First-principles data

Compound  Symmetry  Case  Theory  Density of states within about 0.2 eV of the Fermi energy [states/eV per atom]
Hf<sub>3</sub>In  Pm-3n  external pressure of 6 GPa  r2SCAN+SOC  0.765